AuS2 (Pa-3)
functional: DFT (LDA)
mean atomic volume: 18.4 Å3/atom

Mg-Zr-Zn compound Mg2Zr2Zn (I4/mmm)
functional: DFT-PBEsol
E_form: -0.10 eV per atom

barium magnesium oxide BaMgO2 (P4/nmm)
functional: DFT-PBEsol
electron effective mass m*: 0.51 mₑ

calcium zirconium oxide Ca2ZrO4 (Pbam)
functional: M06
calculated lowest direct bandgap: 6.156 eV

Ta-Nb-Pd compound TaNbPd2 (P4mm)
functional: rev-vdW-DF2
mean atomic volume: 16.5 Å3/atom

potassium barium antimonide KBaSb (P6_3/mmc)
functional: DFT-r2SCAN
elastic modulus C13: 8.12 GPa
elastic modulus C33: 32.05 GPa
elastic modulus C44: 15.47 GPa
ν (Hill average): 0.259
longitudinal wave speed cL in a polycrystal: 3.118 km/s
polycrystalline shear wave velocity: 1.778 km/s

Ir2SbAsSe2 (P2_1), [001] axis strained uniaxially by -0.75%
functional: DFT-PBEsol
E_strained − E_unstrained: 0.946 meV/atom
tension-positive uniaxial stress: -2.178 GPa

Fe-Be compound FeBe3 (P4/mmm), [110] axis strained uniaxially by -1.6%
functional: r²SCAN-L
remark: not the ground state; doubtful: it relaxed to a cell whose proportions differ from the given one's by over 8%
average DOS within approximately ±0.4 eV of the Fermi level: 0.407 states/eV per atom
highest spin moment of any atom: 1.465 μB
E_strained − E_unstrained: 1.143 meV/atom
tension-positive uniaxial stress: -3.203 GPa

Ni3Pb (Pm-3m), on the lattice of Pt3Pb
functional: DFT-HSE06
average DOS within approximately ±0.2 eV of the Fermi level: 0.232 states/eV per atom
spin polarisation near the Fermi level: 42.84 %
highest spin moment of any atom: 0.775 μB

chalcopyrite AgInS2
functional: HISS
calculated lowest direct bandgap: 2.089 eV
experiment: band gap = 1.9 eV (chalcopyrite)

potassium sodium gold sulfide KNa2AuS2 (Pnnm)
functional: N12
hole effective mass mh* harmonically averaged over directions: 2.333 mₑ
G_Hill: 8.38 GPa
isotropic Young's modulus in the Voigt–Reuss–Hill (VRH) scheme: 22.00 GPa
ν (Hill average): 0.313
longitudinal wave speed cL in a polycrystal: 2.990 km/s

Y-Pd-Ga compound Y3Pd2Ga (P4/mmm)
functional: DFT-PBEsol
frequency of the lowest Γ-point optical mode (negative values denote imaginary frequencies): 64.05 1/cm
phonon contribution to the basal-plane electrical resistivity at 300 K: 26.04 uOhm cm
electron-phonon coupling parameter: 0.460
electron MFP at 300 K: 4.971 nm